DFT results

Formula, Space group, System, Functional, Remark, Maximum zone-center phonon frequency (no LO-TO splitting) [cm-1]
GeN₄Si₂, "Imma, #74", "(001) biaxial strain, ε_∥ = +1.6%, ε_⊥ = 0", SevenNet-0 (machine-learned potential), without LO-TO splitting, 833